Computed values

Formula, Space group, System, Functional, Result
delafossite CuInO2, R-3m, Sn on In's site, DD-RSH-CAM, (0/+) thermodynamic transition level above the valence band edge 2.39 eV; (0/+) thermodynamic transition level below the conduction band edge 0.10 eV
BGO (Bi4Ge3O12), -, substitutional Ni impurity at the Ge site, HSE, (0/+) thermodynamic transition level above the valence band edge 0.20 eV; (0/+) thermodynamic transition level below the conduction band edge 4.75 eV; (-/0) thermodynamic transition level above the valence band edge 0.61 eV; (-/0) thermodynamic transition level below the conduction band edge 4.35 eV; (2-/-) thermodynamic transition level above the valence band edge 2.16 eV; (2-/-) thermodynamic transition level below the conduction band edge 2.79 eV
HP2-SiS2, -, Si self-interstitial, r²SCAN with HSE06 band edges, (2-/-) thermodynamic transition level above the valence band edge 3.24 eV; (2-/-) thermodynamic transition level below the conduction band edge 0.62 eV
CdZn4Se5, R3m, "Al on Zn's site, site 3a at 0 0 0.2", DD-RSH-CAM, (0/+) thermodynamic transition level above the valence band edge 2.44 eV; (0/+) thermodynamic transition level below the conduction band edge 0.02 eV